Calculations on CuF₆NiRb₂ (Fm-3m) with DFT-r2SCAN yield an E_f of -2.4 eV atom⁻¹. With DFT-r2SCAN, we obtain for AlInN₅Sc₃ (R3m) a me* of 0.50 mₑ. Calculations on P2S2Se (R-3m) with r2SCAN+D3(BJ) yield an E_f of 0.1 eV atom⁻¹. With rSCAN, we obtain for C₂CdSiZr₄ (P-6m2) (remark: doubtful: it includes the strain energy of another functional's geometry) an E_f of -0.8 eV atom⁻¹. Calculations on Na₂S₄TaV (P-6) with DFT-HSE06 yield a calculated density of 5.002 g/cm³, a nearest-neighbor distance averaged over all atoms of 2.506 Å, a length of lattice vector a of 5.758 Å and a c of 14.09 Å. Calculations on NaLi3Au4Br8 (R-3m) with r2SCANh yield a calculated direct band gap of 3.904 eV. Experiment gives Al0.5In0.5N (alloy, wurtzite, P63mc) an optical gap of 2.56 eV (film, sputtered on sapphire, degenerate n-type 10^20-10^21 cm-3, Burstein-Moss shifted). Calculations on InAlN2 (P3m1) with WC yield a calculated bandgap of 1.0 eV. With DFT-HSE06, we obtain for Br₄Cs₂I₂Sn (I4/mmm) an average volume per atom of 42 Å³/atom.